DFT results

| formula | space group | functional | product of resistivity and electron mean free path along the least favourable axis [×10⁻¹⁶ Ω m²] |
|---|---|---|---|
| Sc2Zr3Fe2 | C2/m, No. 12 | r2SCAN | 60.1 |